Calculated properties

We ran r2SCAN meta-GGA on BiScNbO<sub>6</sub> in P4<sub>2</sub>nm and found that its interband ε2 (3 eV) is 3.5 and its interband ε2 (5 eV) is 7.3.

When V2IrC in P63/mmc is calculated with r2SCAN meta-GGA, the interband ε2 (3 eV) is 17 and the interband ε2 (5 eV) is 13.

When SmCoC<sub>2</sub> in Amm2 is calculated with r2SCAN meta-GGA, the interband ε2 (3 eV) is 11 and the interband ε2 (5 eV) is 7.1.

We ran r2SCAN meta-GGA on Sr<sub>2</sub>PdAuAl<sub>4</sub> in Amm2 and found that its interband ε2 (3 eV) is 10 and its interband ε2 (5 eV) is 4.4.

We ran r2SCAN meta-GGA on HfTaSnC in P-3m1 and found that its interband ε2 (0.5 eV) is 44, its interband ε2 (0.75 eV) is 38, its interband ε2 (1 eV) is 34, its interband ε2 (1.25 eV) is 26, its interband ε2 (1.5 eV) is 24 and its interband ε2 (2 eV) is 16.

When La<sub>4</sub>IrPt<sub>2</sub> in C2/m is calculated with r2SCAN meta-GGA, the interband ε2 (3 eV) is 11 and the interband ε2 (5 eV) is 8.9.

When LaRuZn<sub>2</sub> in C2/c is calculated with r2SCAN meta-GGA, the interband ε2 (0.5 eV) is 30, the interband ε2 (0.75 eV) is 22, the interband ε2 (1 eV) is 27, the interband ε2 (1.25 eV) is 38, the interband ε2 (1.5 eV) is 34 and the interband ε2 (2 eV) is 25.

When CaLa<sub>6</sub>Se<sub>8</sub> in Fm-3m is calculated with r²SCAN+rVV10, the interband ε2 (3 eV) is 0.89 and the interband ε2 (5 eV) is 7.3.

When Mg<sub>3</sub>Pt<sub>4</sub>Si<sub>2</sub> in C2/m is calculated with r2SCAN meta-GGA, the interband ε2 (0.5 eV) is 60, the interband ε2 (0.75 eV) is 64, the interband ε2 (1 eV) is 41, the interband ε2 (1.25 eV) is 31, the interband ε2 (1.5 eV) is 23 and the interband ε2 (2 eV) is 18.

We ran r2SCAN meta-GGA on Cu2Au8Zn in C2/m and found that its interband ε2 (3 eV) is 7.4 and its interband ε2 (5 eV) is 4.7.

When Zr5Zn4Si4 in I4/m is calculated with r2SCAN meta-GGA, the interband ε2 (0.5 eV) is 60, the interband ε2 (0.75 eV) is 42, the interband ε2 (1 eV) is 31, the interband ε2 (1.25 eV) is 28, the interband ε2 (1.5 eV) is 24 and the interband ε2 (2 eV) is 19.

We ran r2SCAN meta-GGA on MgIrSn<sub>4</sub> in I4/mcm and found that its interband ε2 (0.5 eV) is 61, its interband ε2 (0.75 eV) is 41, its interband ε2 (1 eV) is 35, its interband ε2 (1.25 eV) is 32, its interband ε2 (1.5 eV) is 28 and its interband ε2 (2 eV) is 25.

We ran r2SCAN meta-GGA on MoPd3Cu2 in P4/mmm and found that its interband ε2 (3 eV) is 16 and its interband ε2 (5 eV) is 6.8.

When Ti<sub>2</sub>RhSn in P4/mmm is calculated with r2SCAN meta-GGA, the interband ε2 (3 eV) is 15 and the interband ε2 (5 eV) is 11.

We ran r²SCAN+rVV10 on Ba<sub>4</sub>SrLa<sub>3</sub>Te<sub>8</sub> in R-3m and found that its interband ε2 (0.5 eV) is 4.1, its interband ε2 (0.75 eV) is 1.3, its interband ε2 (1 eV) is 0.71, its interband ε2 (1.25 eV) is 1.5, its interband ε2 (1.5 eV) is 1.5 and its interband ε2 (2 eV) is 0.72.

We ran r2SCAN meta-GGA on V<sub>5</sub>W<sub>2</sub>Mo<sub>4</sub> in C2/m and found that its interband ε2 (3 eV) is 21 and its interband ε2 (5 eV) is 15.

When SrIn<sub>2</sub>GeSi in P3m1 is calculated with r2SCAN meta-GGA, the interband ε2 (0.5 eV) is 4.5, the interband ε2 (0.75 eV) is 2.5, the interband ε2 (1 eV) is 1.7, the interband ε2 (1.25 eV) is 4.3, the interband ε2 (1.5 eV) is 12 and the interband ε2 (2 eV) is 19.

When Ca<sub>2</sub>Pt<sub>5</sub>P<sub>2</sub> in P4/mmm is calculated with r2SCAN meta-GGA, the interband ε2 (3 eV) is 13 and the interband ε2 (5 eV) is 6.4.

We ran r2SCAN meta-GGA on La3Mo2N6 in I4/mmm and found that its interband ε2 (3 eV) is 9.9 and its interband ε2 (5 eV) is 7.7.

When Ca<sub>2</sub>Ni<sub>2</sub>GeSi in P4mm is calculated with r2SCAN meta-GGA, the interband ε2 (0.5 eV) is 55, the interband ε2 (0.75 eV) is 24, the interband ε2 (1 eV) is 7.9, the interband ε2 (1.25 eV) is 7.5, the interband ε2 (1.5 eV) is 13 and the interband ε2 (2 eV) is 15.

When Sc3Cu6Ga5 in Immm is calculated with r2SCAN meta-GGA, the interband ε2 (3 eV) is 11 and the interband ε2 (5 eV) is 9.4.

We ran r2SCAN meta-GGA on La3Rh2Ge3 in Cmcm and found that its interband ε2 (3 eV) is 12 and its interband ε2 (5 eV) is 8.4.

When Fe4Ni5 in I4/mmm is calculated with r2SCAN meta-GGA, the interband ε2 (3 eV) is 15 and the interband ε2 (5 eV) is 5.1.

We ran r2SCAN meta-GGA on Y<sub>2</sub>RuRhGa in Imm2 and found that its interband ε2 (3 eV) is 18 and its interband ε2 (5 eV) is 6.7.

We ran r2SCAN meta-GGA on Ni<sub>6</sub>Sn<sub>2</sub>P in P-62m and found that its interband ε2 (3 eV) is 9.3 and its interband ε2 (5 eV) is 11.

We ran r2SCAN meta-GGA on Ca<sub>2</sub>Pt<sub>2</sub>Cd in Immm and found that its interband ε2 (3 eV) is 9.2 and its interband ε2 (5 eV) is 5.5.

When Ba<sub>2</sub>Au<sub>3</sub>InGe<sub>4</sub> in P-4m2 is calculated with r2SCAN meta-GGA, the interband ε2 (3 eV) is 14 and the interband ε2 (5 eV) is 6.6.

When Ta<sub>2</sub>VRu in P4/mmm is calculated with r2SCAN meta-GGA, the interband ε2 (0.5 eV) is 62, the interband ε2 (0.75 eV) is 51, the interband ε2 (1 eV) is 47, the interband ε2 (1.25 eV) is 39, the interband ε2 (1.5 eV) is 30 and the interband ε2 (2 eV) is 21.

We ran r2SCAN meta-GGA on Nb<sub>2</sub>NiPd in P4/mmm and found that its interband ε2 (3 eV) is 19 and its interband ε2 (5 eV) is 12.

We ran r2SCAN meta-GGA on Zr<sub>3</sub>NiGe<sub>3</sub> in C2/m and found that its interband ε2 (3 eV) is 15 and its interband ε2 (5 eV) is 12.

When Mg<sub>5</sub>Au<sub>6</sub>Ga in Immm is calculated with r2SCAN meta-GGA, the interband ε2 (0.5 eV) is 99, the interband ε2 (0.75 eV) is 52, the interband ε2 (1 eV) is 38, the interband ε2 (1.25 eV) is 37, the interband ε2 (1.5 eV) is 37 and the interband ε2 (2 eV) is 16.

We ran r2SCAN meta-GGA on Ca<sub>2</sub>IrAu in P4/mmm and found that its interband ε2 (3 eV) is 6.9 and its interband ε2 (5 eV) is 5.9.